Crystal & Symmetry & Functional & Absorptive part of the interband relative permittivity at 3 eV & Absorptive part of the interband relative permittivity at 5 eV \\
\hline
MgRuSb & P4/nmm & r2SCAN & 8.5 & 8.7 \\